Computed values

According to the learned potential PET-MAD, at its own relaxed structure and not DFT's, rhombohedral Hf2CS2 (R-3m, no. 166) has a MLIP-optimized volume of 18.85 Å3/atom, a ML-potential formation energy at its own relaxed geometry of -1.443 eV/atom and a ML-potential energy above competing phases at the potential's own optimised structure of 77 meV atom⁻¹.

According to DFT-r2SCAN, tetragonal beryllium zirconium nitride (BeZrN2) (I-42d, no. 122) has a calculated energy band gap of 2.32 eV.

According to DFT-r2SCAN, rhombohedral UTi4C2N3 (R-3m, no. 166) has a ΔHf of -1.47 eV/atom.

At the DFT-r2SCAN level, tetragonal cobalt nickel phosphide (Co2NiP) (I-4, no. 82) shows a largest local moment of 1.83 Bohr magnetons, a magnetization of 0.75 T, a magnitude of the spin polarisation P at the Fermi energy of 27 % and a magnetic energy difference ΔE = E_other − EFM (lowest-energy other order) of 24 meV per magnetic atom.